interstitial H at the Σ3 (112)[1-10] symmetric tilt grain boundary in CsCl-type IrAl, most stable site, one solute atom per 0.88 nm² | DFT (r2SCAN) | d$_{min}$(H-Ir) at the H solute 1.72 Å | d$_{min}$(H-Al) at the H solute 2.20 Å | Bader charge of solute H -0.32 e | Voronoi volume of the H solute 8.4 Å^3
hydrogen at the coincidence-lattice interface of iridium (111) with the nitrogen-terminated (0001) face of WC-type TaN, most stable site, one solute atom per 1.02 nm², matched at 16:13 surface cells, rotated by 13.9°, TaN strained by 2.7% and 2.7% | DFT (r2SCAN) (remark: an idealized interface, with no sites tried inside the TaN) | d$_{min}$(H-Ir) at the H solute 1.68 Å | Bader charge of solute H -0.07 e | Voronoi volume of the H solute 14.7 Å^3
H solute at the Σ9(114)[1$\bar{1}$0] STGB in fcc Ir, most stable site, one solute atom per 1.25 nm² | DFT (r2SCAN) | d$_{min}$(H-Ir) at the H solute 1.74 Å | Bader charge of solute H -0.07 e | Voronoi volume of the H solute 10.5 Å^3